Computed values

At the r2SCAN+U level, CaMo2O(PO4)2 (Pnma) shows a mean Ca Bader volume of 12.7 Å3, a mean Mo Bader volume of 13.5 Å3, a mean P Bader volume of 2.8 Å3 and a mean O Bader volume of 14.9 Å3.
At the r2SCAN+U+rVV10 level, CrBiO4 (P2/c, #13) shows a mean Bi Bader volume of 16.9 Å3, a mean Cr Bader volume of 7.9 Å3 and a mean O Bader volume of 15.4 Å3.
According to r2SCAN+U, RhCoNiO4 (P4_122, #91) has a mean Ni Bader volume of 8.3 Å3, a mean Co Bader volume of 11.0 Å3, a mean Rh Bader volume of 10.9 Å3 and a mean O Bader volume of 11.0 Å3.
According to r2SCAN, TiPbLi4O6 (C2, #5) has a mean Li Bader volume of 3.1 Å3, a mean Pb Bader volume of 13.2 Å3, a mean Ti Bader volume of 6.8 Å3 and a mean O Bader volume of 14.4 Å3.
At the r2SCAN level, GaCu2S3 (Imm2, #44) shows a mean Cu Bader volume of 13.2 Å3, a mean Ga Bader volume of 12.5 Å3 and a mean S Bader volume of 23.4 Å3.
At the r2SCAN level, Mg2AlCr3S8 (R-3m) shows a mean Mg Bader volume of 6.3 Å3, a mean Al Bader volume of 4.7 Å3, a mean Cr Bader volume of 9.8 Å3 and a mean S Bader volume of 27.1 Å3.
According to r2SCAN, Cs2IrF7 (C2/c) has a mean Cs Bader volume of 34.8 Å3, a mean Ir Bader volume of 10.5 Å3 and a mean F Bader volume of 14.7 Å3.
At the r2SCAN level, Ga4Nb2La (I4/mmm, #139) shows a mean La Bader volume of 21.1 Å3, a mean Nb Bader volume of 17.7 Å3 and a mean Ga Bader volume of 19.0 Å3.
According to r2SCAN, Ru7TiO16 (Immm, #71) has a mean Ti Bader volume of 7.0 Å3, a mean Ru Bader volume of 10.6 Å3 and a mean O Bader volume of 10.7 Å3.
At the r2SCAN+rVV10 level, Ba6Bi2ON (Fm-3m) shows a mean Ba Bader volume of 29.1 Å3, a mean Bi Bader volume of 57.8 Å3, a mean O Bader volume of 16.6 Å3 and a mean N Bader volume of 18.9 Å3.
At the r2SCAN level, In3ZnTi4 (P4/mmm, #123) shows a mean Ti Bader volume of 13.5 Å3, a mean Zn Bader volume of 19.7 Å3 and a mean In Bader volume of 23.9 Å3.
At the r2SCAN+rVV10 level, US4I (P-1) shows a mean U Bader volume of 18.1 Å3, a mean S Bader volume of 25.3 Å3 and a mean I Bader volume of 38.5 Å3.